CuAu-ordered Ga0.5Al0.5As (space group P-4m2, No. 115)
functional: r2SCAN
frequency of the highest polar LO mode: 394 cm-1

rhombohedral MgCN2 (magnesium cyanamide) (space group R-3m, No. 166), holes
functional: HSE06 + SOC
thermoelectric power (TEP) at 600 K with doping of 1e+18 per cubic centimetre: 731 μV K⁻¹
thermoelectric power (TEP) at 600 K with doping of 1e+19 per cubic centimetre: 533 μV K⁻¹
thermoelectric power (TEP) at 600 K with doping of 1e+20 per cubic centimetre: 336 μV K⁻¹
thermoelectric power (TEP) at 600 K with doping of 1e+21 per cubic centimetre: 155 μV K⁻¹

Na(CH4ON2)Cl·H2O (space group C2)
functional: r²SCAN+rVV10 and r²SCAN
frequency of the strongest IR mode: 3529 cm-1
band strength A of the most intense IR absorption: 1230 km/mol
total infrared intensity: 7914 km/mol
frequency of the highest polar LO mode: 3615 cm-1

MgHfV2O6 (space group P1)
functional: r²SCAN+U and HSE06
remark: signs depend on the cell's orientation
piezoelectric constant e21: 0.19 C/m²
piezoelectric constant e22: -0.18 C/m²
piezoelectric constant e23: 0.08 C/m²
piezoelectric constant e24: 0.37 C/m²
piezoelectric constant e25: -0.11 C/m²
piezoelectric constant e26: 0.23 C/m²

monoclinic ScIrO4 (space group P21/c, No. 14)
functional: r2SCAN
average on-site force constant of Sc: 201 N/m
average on-site force constant of Ir: 632 N/m
average on-site force constant of O: 221 N/m

LaTiTaO6 (space group C2)
functional: r2SCAN
remark: signs depend on the cell's orientation
piezoelectric constant e34: -0.04 C/m²
piezoelectric constant e36: 0.08 C/m²

Sr2PdAu3Al4 (space group P-4m2)
functional: PBEsol + SOC
superconducting energy gap: 0.095 meV
London magnetic penetration depth: 55 nm
ξ: 800 nm
electronic heat capacity coefficient renormalised by electron-phonon coupling: 18 mJ/(K² mol of formula units)
total DOS at the Fermi level (both spins): 0.51 per eV per atom
plasma energy ħω_p: 4.4 eV

TiSn6F16 (space group C2/c)
functional: r²SCAN+rVV10
specific heat at constant volume at 298 K: 0.477 J/(g K)

orthorhombic Sr5TaN4F2 (space group Amm2, No. 38)
functional: r2SCAN
remark: has imaginary modes; without LO-TO splitting
ω_max(Γ): 784 cm-1

monoclinic DySCl (space group P21/c, No. 14), evaluated at temperature T = 600 K
functional: r2SCAN
median mean free path of heat-carrying phonons: 7.5 nm
median speed of heat-carrying phonons: 2.1 km s⁻¹
median τ_ph (heat carriers): 3.6 ps

hexagonal tungsten carbide, W 4f core level, reference: tungsten, in space group 229
functional: r2SCAN
Fermi-level-referenced binding energy (BE): 31.38 eV
core-level shift (CLS): -0.02 eV
initial-state component of the XPS chemical shift: -0.19 eV
screening contribution to ΔE_B: 0.18 eV

Ti6CN2 (space group P42/mnm)
functional: r2SCAN
resistivity temperature coefficient α at room temperature: 0.44 % per K
77 K resistivity: 2.0 μΩ-cm
lowest 8 nm nanowire resistivity among the three axes at room temperature: 29 μΩ-cm
300 K current-weighted mean free path of conduction electrons: 5.3 nm
Drude relaxation time at room temperature: 15 fs
carrier thermal conductivity at room temperature according to the Wiedemann–Franz law: 25 W/(m·K)

triclinic YVSe4 (space group P-1, No. 2), evaluated at temperature T = 600 K
functional: r²SCAN+rVV10
frequency at which the normalised accumulated lattice thermal conductivity reaches 50%: 24 cm-1
frequency at which the normalised accumulated lattice thermal conductivity reaches 90%: 76 cm-1

BaPtZn3 (space group Imma), Pt 4f7/2 core level
functional: HSE06
Fermi-level-referenced binding energy (BE): 70.67 eV

triclinic ordered Hf0.875Ti0.125O2 (space group P-1, No. 2), evaluated at temperature T = 600 K
functional: r2SCAN
frequency at which the normalised accumulated lattice thermal conductivity reaches 50%: 59 cm-1
frequency at which the normalised accumulated lattice thermal conductivity reaches 90%: 231 cm-1

chalcopyrite-type zinc tin phosphide
functional: r²SCAN + SOC
Seebeck coefficient S of the undoped material at 900 K: -257 μV K⁻¹

half-Heusler LiZnAs (space group F-43m)
functional: r2SCAN
remark: signs depend on the cell's orientation
Pockels coefficient r41: 5.63 pm/V

rhombohedral CsBrF6 (caesium hexafluorobromate) (space group R-3, No. 148), holes
functional: HSE06 + SOC
remark: The holes are so heavy that they may hop rather than move in bands, which the calculation assumes
thermoelectric power (TEP) at room temperature with doping of 1e+18 per cubic centimetre: 798 μV K⁻¹
thermoelectric power (TEP) at room temperature with doping of 1e+19 per cubic centimetre: 599 μV K⁻¹
thermoelectric power (TEP) at room temperature with doping of 1e+20 per cubic centimetre: 401 μV K⁻¹
thermoelectric power (TEP) at room temperature with doping of 1e+21 per cubic centimetre: 204 μV K⁻¹

monoclinic Zn2Sn3O8 (space group C2/m, No. 12)
functional: r2SCAN
cell volume per atom: 12.3 A^3/atom

orthorhombic KCaBr3 (potassium calcium bromide) (space group Pnma, No. 62)
functional: r²SCAN and r²SCAN+rVV10
ε_s: 6.5

chalcopyrite copper indium telluride
functional: r²SCAN+rVV10
rms displacement of Cu along c at 298 K: 0.131 Å
rms thermal displacement of Cu atoms normal to the c axis at 298 K: 0.136 Å
rms displacement of In along c at 298 K: 0.121 Å
rms thermal displacement of In atoms normal to the c axis at 298 K: 0.120 Å
rms displacement of Te along c at 298 K: 0.112 Å
rms thermal displacement of Te atoms normal to the c axis at 298 K: 0.111 Å

SrSi6N8 (space group Imm2)
functional: r2SCAN
percent a-axis strain at 1% volumetric strain: 0.40
axial strain ε_b (%) at a volume strain of 1%: 0.31
% change in c per 1% change in cell volume: 0.29

orthorhombic Mg2OS (space group Pmmn, No. 59)
functional: HSE06
high-frequency dielectric constant ε_∞: 4.15
optical refractive index: 2.04
birefringence δ: 0.084
R (below E_g): 0.116
electronic polarizability: 6.77 Å³ per formula unit

trigonal Ho2O2S (holmium oxysulfide) (space group P-3m1, No. 164)
functional: r2SCAN
remark: without LO-TO splitting
ω_max(Γ): 482 cm-1